Calculated properties

formula & case & theory & remark & result \\
\hline
Si(100)-2×1 with the dangling bond of every dimer atom saturated by one Cl & etch step (*Si)2(*SiCl)SiCl + HCl(g) → (*Si)2SiCl2 + *SiHCl (HCl breaking the Si-Si dimer bond; biaxially strained by -2%), 1.14 nm² cell & HSE06-D3(BJ)//r2SCAN+rVV10 & its k-points omit Γ, so the gap may be too wide & theoretical band gap of the thin slab before the reaction step, including surface states 1.89 eV; position of the slab's highest filled level prior to reaction, with the vacuum level set to zero -6.31 eV; lowest unoccupied orbital energy of the initial slab on the absolute vacuum scale -4.42 eV; theoretical band gap of the thin slab at the transition state, including surface states 1.81 eV; theoretical E$_{gap}$ (thin slab, incl. surface states, products adsorbed) 1.87 eV \\
amorphous SiO$_{2}$ surface with a coverage of 4.1 OH/nm² & etch step (*O)SiF3 + CH3F(g) → *OCH3 + SiF4(g) (CH3F breaking the last Si-O back bond; once the site has reacted with 2 HF), at the Si that starts bonded to F at 1.56, F at 1.57, F at 1.57 and O at 1.60 Å, whose 1.60 Å bond breaks, 1.45 nm² cell & HSE06-D3(BJ)//r2SCAN+rVV10 & one patch of a glass that a learned potential made; one site of one small amorphous model; the surface is metastable, as it has a lower form & theoretical band gap of the thin slab before the reaction step, including surface states 7.52 eV; position of the slab's highest filled level prior to reaction, with the vacuum level set to zero -9.15 eV; lowest unoccupied orbital energy of the initial slab on the absolute vacuum scale -1.62 eV; theoretical band gap of the thin slab at the transition state, including surface states 4.31 eV; theoretical electronic band gap of the thin slab model at the end of the step, including surface states, with any evolved gas removed 7.22 eV; vacuum-aligned highest occupied level of the product slab, free of gaseous products -8.56 eV \\